crystal; system; method; remark; result
single Fe atom on Se-deficient freestanding monolayer GaSe, one Se atom removed from the top surface; at the site where it settles coming from above; r2SCAN+rVV10; this method missed its lab check; signed height from the midplane of the layer, positive above 2.56 Å
SiClI* → SiCl* + I* on the Si-terminated C54-TiSi2(111) surface; -; r2SCAN+rVV10//rev-vdW-DF2; not checked against measurements; ΔE_r (each adsorbed species calculated separately) -0.09 eV